Calculated properties

crystal, symmetry, theory, remark, result
Sr2Ca2PBiO, I4mm, SevenNet-0+D3(BJ) (machine-learned potential), -, G_Hill 21.76 GPa; E_VRH 56.80 GPa; single-crystal elastic constant C11 86.44 GPa; single-crystal elastic constant C12 36.28 GPa; single-crystal elastic constant C13 32.78 GPa; single-crystal elastic constant C33 65.69 GPa
PtCuNi2Al4, Amm2, MACE-MPA-0 (machine-learned potential), doubtful: it relaxed to a cell whose proportions differ from the given one's by over 8%, G_Hill 48.03 GPa; E_VRH 131.1 GPa; Poisson's ratio (Voigt–Reuss–Hill average) 0.365; polycrystalline longitudinal elastic wave velocity v_l 5.394 km s⁻¹; transverse elastic wave velocity in the polycrystal 2.489 km s⁻¹; Debye temperature from elastic wave velocities 355.4 K